Simulation summary

At the ωB97M-V/SMD//B3LYP-D4 level, Ge–Si bond cleavage in Ge(SiH₃)F₂-SiH₃ (a cluster model of SiGe) by HF₂⁻ in aqueous solution (3 added explicit waters, c(etchant) = 1 mol/L, along the associative path) (remark: this method missed its lab check) shows a G_rel of the reactant complex (RC) at 25 °C, with the infinitely separated reactants set to zero of 10.0 kJ/mol, a Gibbs free energy of the first transition state (Ge-O bond formation and 2 H transfers) relative to the separated reactants at 25 °C of 62.0 kJ/mol, a ΔG for forming the first intermediate, an adduct, from the separate reactants at 25 °C of 39.9 kJ/mol, a Gibbs energy of the second transition state relative to the separated reactants (Ge-F forms, Ge-O breaks and H transfer, 25 °C) of 60.9 kJ/mol, a ΔG(IM2) relative to isolated reactants (adduct, T = 25 °C) of 8.9 kJ/mol and a ΔG‡ of TS3 for Ge–F formation with H transfer at 25 °C, measured from the separated reactants of 81.0 kJ/mol.